Simulation summary

crystal & space group & method & remark & result \\
\hline
orthorhombic Ag1 Ca2 N1 & Cmcm & PET-OMAD-S (machine-learned potential) & - & G$_{Hill}$ 31.10 GPa; polycrystalline Young's modulus (Hill) 77.52 GPa; ν$_{H}$ 0.246; polycrystalline longitudinal elastic wave velocity v$_{l}$ 4.652 km/s; polycrystalline shear wave velocity 2.699 km/s; elastic Debye temperature θ$_{D}$ 330.4 K \\
orthorhombic Ca1 Ga2 Sn1 & Pnma & PET-OMAD-S (machine-learned potential) & - & G$_{Hill}$ 20.10 GPa; polycrystalline Young's modulus (Hill) 51.69 GPa; ν$_{H}$ 0.286; polycrystalline longitudinal elastic wave velocity v$_{l}$ 3.521 km/s; polycrystalline shear wave velocity 1.928 km/s; elastic Debye temperature θ$_{D}$ 225.4 K \\
triclinic ordered Au$_{2}$C$_{3}$Se$_{1.5}$S$_{1.5}$ & P1 & PET-OMAD-S (machine-learned potential) & - & G$_{Hill}$ 14.13 GPa; polycrystalline Young's modulus (Hill) 35.99 GPa; maximum phonon frequency at Γ (simulation cell) 1469 1/cm; ν$_{H}$ 0.273; polycrystalline longitudinal elastic wave velocity v$_{l}$ 2.590 km/s; polycrystalline shear wave velocity 1.447 km/s \\
tetragonal In2 Pd1 & I4/mcm & MACE-MPA-0 (machine-learned potential) & - & G$_{Hill}$ 25.15 GPa; polycrystalline Young's modulus (Hill) 67.11 GPa; elastic stiffness coefficient c$_{11}$ 104.5 GPa; elastic stiffness coefficient c$_{12}$ 62.39 GPa; elastic stiffness coefficient c$_{13}$ 44.84 GPa; elastic stiffness coefficient c$_{33}$ 97.25 GPa \\
monoclinic B2 La4 N3 O2 & Cm & SevenNet-l3i5 (machine-learned potential) & - & G$_{Hill}$ 49.03 GPa; polycrystalline Young's modulus (Hill) 131.2 GPa; maximum phonon frequency at Γ (simulation cell) 998.3 1/cm; La$_{4}$B$_{2}$N$_{5}$–La$_{4}$B$_{2}$O$_{5}$ mixing energy (C2/m endmembers as reference) -24.65 meV per atom; ν$_{H}$ 0.338; polycrystalline longitudinal elastic wave velocity v$_{l}$ 5.489 km/s \\
monoclinic Ba2 O5 S1 & C2 & MACE-MPA-0 (machine-learned potential) & doubtful: the cell is unstable against strain in DFT & G$_{Hill}$ 14.53 GPa; polycrystalline Young's modulus (Hill) 39.87 GPa; ν$_{H}$ 0.372; polycrystalline longitudinal elastic wave velocity v$_{l}$ 4.069 km/s; polycrystalline shear wave velocity 1.837 km/s; elastic Debye temperature θ$_{D}$ 232.6 K \\
rhombohedral Mg1 Sn4 Te5 & R$\bar{3}$m & PET-MAD-S 1.6 (machine-learned potential) & - & G$_{Hill}$ 21.55 GPa; polycrystalline Young's modulus (Hill) 54.62 GPa; elastic stiffness coefficient c$_{11}$ 64.12 GPa; elastic stiffness coefficient c$_{12}$ 23.25 GPa; elastic stiffness coefficient c$_{13}$ 29.32 GPa; elastic stiffness coefficient c$_{33}$ 60.43 GPa \\
monoclinic I2 S1 Sr2 & C2/m & rev-vdW-DF2 & - & G$_{Hill}$ 10.43 GPa; polycrystalline Young's modulus (Hill) 26.48 GPa; ν$_{H}$ 0.270 \\
orthorhombic Ca2 Pt2 Sn1 & Immm & PET-MAD-S 1.6 (machine-learned potential) & - & G$_{Hill}$ 36.23 GPa; polycrystalline Young's modulus (Hill) 93.99 GPa; ν$_{H}$ 0.297; polycrystalline longitudinal elastic wave velocity v$_{l}$ 3.816 km/s; polycrystalline shear wave velocity 2.050 km/s; elastic Debye temperature θ$_{D}$ 240.7 K \\
monoclinic ordered Al$_{0.25}$In$_{0.5}$Ga$_{0.25}$Te$_{0.25}$Se$_{0.25}$S$_{0.5}$ & Pm & PET-OMAD-S+D3(BJ) (machine-learned potential) & - & G$_{Hill}$ 20.24 GPa; polycrystalline Young's modulus (Hill) 52.17 GPa; maximum phonon frequency at Γ (simulation cell) 378.6 1/cm; ν$_{H}$ 0.289; polycrystalline longitudinal elastic wave velocity v$_{l}$ 3.499 km/s; polycrystalline shear wave velocity 1.906 km/s \\
orthorhombic Hf2 Se1 Zr1 & Cmcm & PET-OMat-S (machine-learned potential) & - & G$_{Hill}$ 47.06 GPa; polycrystalline Young's modulus (Hill) 124.4 GPa; maximum phonon frequency at Γ (simulation cell) 206.6 1/cm; ν$_{H}$ 0.321; polycrystalline longitudinal elastic wave velocity v$_{l}$ 4.086 km/s; polycrystalline shear wave velocity 2.096 km/s \\
tetragonal ordered Mg$_{0.25}$Cd$_{0.25}$Hg$_{0.5}$Se & I$\bar{4}$2m & GGA-PBEsol & - & G$_{Hill}$ 14.49 GPa; polycrystalline Young's modulus (Hill) 39.66 GPa; elastic stiffness coefficient c$_{11}$ 61.59 GPa; elastic stiffness coefficient c$_{12}$ 45.45 GPa; elastic stiffness coefficient c$_{13}$ 44.50 GPa \\
rhombohedral ordered Mg$_{0.4}$Cd$_{0.6}$S$_{0.8}$Se$_{0.2}$ & R3m & GGA-PBEsol & - & G$_{Hill}$ 17.02 GPa; polycrystalline Young's modulus (Hill) 46.46 GPa; elastic stiffness coefficient c$_{11}$ 86.35 GPa; elastic stiffness coefficient c$_{12}$ 45.95 GPa \\
monoclinic ordered Sr$_{0.5}$Ca$_{0.5}$TaNO$_{2}$ & Pm & MACE-MPA-0 (machine-learned potential) & - & G$_{Hill}$ 73.60 GPa; polycrystalline Young's modulus (Hill) 185.6 GPa; maximum phonon frequency at Γ (simulation cell) 966.4 1/cm; ν$_{H}$ 0.261; polycrystalline longitudinal elastic wave velocity v$_{l}$ 5.611 km/s; polycrystalline shear wave velocity 3.192 km/s \\
tetragonal ordered Zr$_{1.5}$Ti$_{0.5}$NbSb & I4mm & PET-OMat-S (machine-learned potential) & - & G$_{Hill}$ 46.00 GPa; polycrystalline Young's modulus (Hill) 122.0 GPa; maximum phonon frequency at Γ (simulation cell) 215.1 1/cm; Ti$_{2}$NbSb–Zr$_{2}$NbSb mixing energy (P4/mmm endmembers as reference) 20.80 meV per atom; ν$_{H}$ 0.326; polycrystalline longitudinal elastic wave velocity v$_{l}$ 4.846 km/s \\
YCuSTe & P21/c & HSE & - & G$_{Hill}$ 26.80 GPa; polycrystalline Young's modulus (Hill) 70.79 GPa; ν$_{H}$ 0.321; polycrystalline longitudinal elastic wave velocity v$_{l}$ 4.118 km/s; polycrystalline shear wave velocity 2.115 km/s; elastic Debye temperature θ$_{D}$ 253.1 K \\